Task: estimate the transition-state theory on ωB97M-V//r²SCAN+rVV10 result for the reaction GeH4 → GeH3* + H* (with the H going to the surface's O, opening one of the surface's Si-O bonds) on dehydrated surface of amorphous SiO2 bearing strained, exposed Si centers and 1.4 free OH groups per square nanometer (1.45 nm² surface unit cell, gas-phase pressure of 10 Pa) (remark: r2SCAN+rVV10 missed its lab check on sticking probabilities; one patch of a glass that a learned potential made; the slab has a lower form).
Answer: log10(net TOF / s⁻¹) at 150 °C, without competing reactions -12.6, log10(net TOF / s⁻¹) at 250 °C, without competing reactions -9.8, log10(net TOF / s⁻¹) at 350 °C, without competing reactions -7.9 and log10(net TOF / s⁻¹) at 450 °C, without competing reactions -6.5

Q: What does transition-state theory on optB88-vdW//r²SCAN+rVV10 give for the reaction [C2H3O2]* + WF6 → F* + [C2H3O2]WF5 at a full inhibitor layer of acetic acid (bound by AcOH + NH2* → C2H3O2* + NH3; 4.3 per nm²) on amorphous Si3N4 surface with 4.3 NH2 nm⁻² and 4.3 NH nm⁻² (1.16 nm² surface unit cell, gas-phase pressure of 10 Pa) (remark: not checked against measurements; a higher saddle may lie on the way; from a constrained structure, not a true saddle; its edge-sharing tetrahedra may be unusually reactive; one patch of a glass that a learned potential made; the by-product is still bonded; the slab has a lower form; with estimated vibrations)?
A: The log10(net TOF / s⁻¹) at 250 °C, without competing reactions is -8.8, the log10(net TOF / s⁻¹) at 400 °C, without competing reactions is -6.9 and the log10(net TOF / s⁻¹) at 550 °C, without competing reactions is -5.7.